hybrid DFT (HSE06) predicts that Si substituting for Al in YSc2AlO6 in #146 (1 of 4 replaced) has a theoretical largest energy gap near the Fermi level of 5.897 eV and a theoretical HOMO-LUMO energy gap ΔE_HL of 0.000 eV.

optB88-vdW gives the (11-20) surface of FePt2Ni2 in R3m (5.3 Å film) a magnetization M of 1.01 Bohr magnetons per atom.

MACE-MPA-0 (machine-learned potential) predicts that ZrVCuAgGa4 in #25 has an excess enthalpy over a mechanical mixture of P4mm ZrVCu2Ga4 and P4mm ZrVAg2Ga4 of 11.83 meV atom⁻¹.

PET-OMat-S (machine-learned potential) predicts that a neutral Pd vacancy (12-fold site) in YPd5Sn in P4/mmm (28-atom cell, from the pure elements) has an E_form of 1.72 eV.

BEEF-vdW predicts that the (010) surface of W4Mo2C3 in Cm (18.0 Å film) has a density of states N(E) averaged over approximately E_F ± 0.2 eV of 0.656 states/eV per atom.

WC gives BaLaAs in #69 a V/N of 32.4 Å3/atom.

DFT (r2SCAN) gives a neutral Sn-on-Se antisite in a sheet of InSnSe3 (30-atom cell) a thickness excluding van der Waals radii of 4.641 angstrom, an average displacement of first-nearest-neighbor atoms away from the defect site of 0.197 angstrom and a greatest distance moved by any host atom of 0.975 angstrom.

r2SCAN+SOC gives the (010) face of Sc6PtCu5 in #65 (6.8 Å thick layer) a work function of 3.54 eV.

DFT (r2SCAN) gives GdCoC in P42/mmc a density of states N(E) averaged over approximately E_F ± 0.4 eV of 0.474 states/eV per atom, a degree of spin polarisation around E_F of -28.80 % and a largest local spin magnetic moment μ_spin of 6.954 μ_B.

hybrid DFT (HSE06) predicts that the (10-10) face of Au3Ag3Ga in #176 (13.1 Å thick layer) has a density of states N(E) averaged over approximately E_F ± 0.2 eV of 0.272 states/eV per atom.

hybrid DFT (HSE06) predicts that Ti4Cu5Ag in #65 has a density of states N(E) averaged over approximately E_F ± 0.4 eV of 0.427 states/eV per atom, a degree of spin polarisation around E_F of -9.32 % and a largest local spin magnetic moment μ_spin of 0.683 μ_B.

WC gives KLaSiS4 in #4 a theoretical largest energy gap near the Fermi level of 2.656 eV and a theoretical HOMO-LUMO energy gap ΔE_HL of 2.656 eV.

DFT (r2SCAN) predicts that the (100) face of In2AlAsSb2 in #119 (4.4 Å thick layer) has a theoretical E_g (direct) of 1.248 eV.

DFT (r2SCAN) gives a neutral Pt vacancy in SrPtZn in #129 (supercell of 24 atoms) a density of states N(E) averaged over approximately E_F ± 0.4 eV of 0.419 states/eV per atom.

When PuSb (Fm-3m) is measured, the ordered moment is 0.63 μB (for Pu). DFT (r2SCAN) predicts that PuSb in Fm-3m has a density of states N(E) averaged over approximately E_F ± 0.2 eV of 2.550 states/eV per atom, a mean Fermi speed of 1.012 10⁵ m/s, a degree of spin polarisation around E_F of 97.52 % and a largest local spin magnetic moment μ_spin of 5.106 μ_B.

DFT-PBEsol gives a film, in (10-10) orientation, of Ca2Ag (thickness t ≈ 7 Å) a density of states N(E) averaged over approximately E_F ± 0.2 eV of 0.907 states/eV per atom.